Calculated properties

the relaxation of a second structure type (r2SCAN) gives AsRhZr (#216) a calculated Kohn–Sham gap of the ZrBeSi-type polymorph relative to the original structure of -1.48 eV and a change in volume ΔV/V_0 upon adopting the ZrBeSi prototype structure of -5.9 %.